Calculated properties

[PBEsol] Fe2NiW(100) [I-4m2, tetragonal], 5.4 Å film: WF = 4.8 eV
[r2SCAN] Al2GaInN4 [P3m1, trigonal]: cell parameter a = 3.223 Å, length of lattice vector c = 21.12 Å
[PBEsol] Bi2O2Se [C2/c], (100) surface, 8.3 Å film: conduction band minimum below the vacuum level = 2.8 eV
[HSE06] InLaO3(010) [P2_1/m, monoclinic], 8.2 Å film: surface energy per unit area = 0.8 J m-2
[r2SCAN+SOC] Nb3VGa2C2 [P3m1], Al substituting for Ga (next to 6 Ga, 3 Nb and 3 V), 1 in 8: density of states within about 0.4 eV of the Fermi energy = 0.437 states/eV per atom
[PBEsol] C4MoTa4(100) [I4/m, tetragonal], 13.8 Å film: density of states within about 0.2 eV of the Fermi energy = 0.378 states/eV per atom
[r2SCAN+D3(BJ)-ATM] CaClO [C2/m, monoclinic], free-standing 2D crystal, 3 layers: conduction band minimum below the vacuum level = 4.2 eV
[optB88-vdW] Rh2Ta3V3 [R32, rhombohedral], neutral Ta vacancy, 32-atom cell: density of states within about 0.4 eV of the Fermi energy = 1.019 states/eV per atom
[PET-MAD-S 1.6 (machine-learned potential)] Al6AsSb5 [C2] (remark: without LO-TO splitting): highest phonon wavenumber at q = 0 (without LO–TO splitting) = 345 cm⁻¹
[LDA] AsGa6P3Sb2 [P3m1, trigonal], neutral Sb vacancy (site 2 of 2), 36-atom cell (remark: doubtful): net spin magnetization integrated over the cell = 0.000 Bohr magnetons, largest on-site spin moment = 0.000 Bohr magnetons
[optPBE-vdW] PtS5Se5Sn4 [Cm, monoclinic] (remark: doubtful: it includes the strain energy of another functional's geometry): ΔHf = -0.4 eV atom⁻¹
[HSE06] GeRu4SnZn2 [P4/mmm, tetragonal], neutral Zn vacancy (14-fold site), 32-atom cell: density of states within about 0.4 eV of the Fermi energy = 0.836 states/eV per atom